Q: What does r2SCAN+rVV10 give for Al/W co-doped tetragonal ZrO2 (P42/nmc) with 12.5% Al and 6.25% W on the cation sites (no applied stress, one SQS realization with cell contents Zr26Al4W2O64) (remark: the tetragonal cell is distorted, and is tetragonal only on average)?
A: The average Born effective charge of Al is 3.29 e, the average Born effective charge of Zr is 5.34 e, the average Born effective charge of W is 6.58 e and the average Born effective charge of O is -2.58 e.